DFT results

formula, space group, system, method, remark, energy relative to the unstrained cell [meV/atom], "mean in-plane stress, positive in tension [GPa]"
B2 PdAl, Pm-3m, +1.6% biaxial strain in the (001) plane, DFT-PBEsol, "doubtful: the k-mesh, or the interpolation on it, may be too coarse", 1.782, 1.890